Within r²SCAN+U, Na2VOF4 (space group C2/c) is found to have an O rms displacement from equilibrium along a, ⟨u_a²⟩^(1/2), at 298 K of 0.115 Å, an rms vibrational amplitude of O in the b direction at 298 K of 0.175 Å, an O c-axis RMS displacement at 298 K of 0.149 Å, a F rms displacement from equilibrium along a, ⟨u_a²⟩^(1/2), at 298 K of 0.128 Å, an rms vibrational amplitude of F in the b direction at 298 K of 0.131 Å and a F c-axis RMS displacement at 298 K of 0.113 Å. Electrons in InAlO2 (space group R-3m) was studied in HSE06+SOC, where its absolute Seebeck coefficient S(T = 600 K) at doping level N = 1e+18 cm⁻³ equals -23 uV/K, its absolute Seebeck coefficient S(T = 600 K) at doping level N = 1e+19 cm⁻³ equals -346 uV/K, its absolute Seebeck coefficient S(T = 600 K) at doping level N = 1e+20 cm⁻³ equals -192 uV/K and its absolute Seebeck coefficient S(T = 600 K) at doping level N = 1e+21 cm⁻³ equals -72 uV/K. Within r²SCAN+SOC, trigonal Ag2SrSe2 (space group P-3m1, trigonal) (remark: The undoped crystal's own electrons and holes change the coefficient by 10 μV/K or more up to 10¹⁸ per cm³ at 900 K, and the second set's often at heavier doping and lower temperature too. Those values hang on the gap, and on giving electrons and holes the same relaxation time. r2SCAN usually makes a gap too narrow. HSE06 gives these bands a gap of 1.39 eV) is found to have an intrinsic carrier density at 600 K of 2e+15 cm⁻³ and an intrinsic carrier density at 900 K of 9.2e+16 cm⁻³. Within r²SCAN+rVV10, triclinic ZnC6H2O4N2·2H2O (space group P-1, triclinic) (remark: without LO-TO splitting) is found to have a maximum zone-center phonon frequency (no LO-TO splitting) of 3390 cm^-1. Er2S3 (space group Pnma) (at 600 K) was studied in r2SCAN meta-GGA, where its lattice thermal conductivity κL of an individual 100 nm crystallite along the a axis equals 1.3 W m-1 K-1, its single-grain lattice thermal conductivity κl (b axis, 100 nm grain) equals 1.8 W m-1 K-1 and its intragrain lattice thermal conductivity along c for a grain size of 100 nm equals 1.2 W m-1 K-1. Within r²SCAN+U, Cr2O3 (space group R-3c) is found to have a mean onsite force constant of the chromium atoms of 355 N/m and a mean onsite force constant of the oxygen atoms of 253 N/m. Within HSE06+SOC, electrons in tetragonal PdRb3H5 (space group P4/mbm, tetragonal) is found to have an absolute Seebeck coefficient S(T = 300 K) at doping level N = 1e+18 cm⁻³ of -644 uV/K, an absolute Seebeck coefficient S(T = 300 K) at doping level N = 1e+19 cm⁻³ of -446 uV/K, an absolute Seebeck coefficient S(T = 300 K) at doping level N = 1e+20 cm⁻³ of -253 uV/K and an absolute Seebeck coefficient S(T = 300 K) at doping level N = 1e+21 cm⁻³ of -94 uV/K. WTe2 (space group R3m) was studied in r²SCAN+SOC (remark: The undoped crystal's own electrons and holes change the coefficient by 10 μV/K or more up to 10¹⁹ per cm³ at 900 K, and the second set's often at heavier doping and lower temperature too. Those values hang on the gap, and on giving electrons and holes the same relaxation time. r2SCAN usually makes a gap too narrow. HSE06 gives these bands a gap of 0.96 eV), where its thermoelectric power of the undoped crystal at 600 K equals -100 uV/K and its thermoelectric power of the undoped crystal at 900 K equals -109 uV/K.